First-principles data

Al$_6$Rh$_3$Ni [Amm2] / DFT (r2SCAN) (remark: doubtful: the cell and its end members may not have kept one structure) / mixing enthalpy with respect to I4/mmm Ni$_2$Al$_3$ and I4/mmm Rh$_2$Al$_3$ 6.716 meV atom⁻¹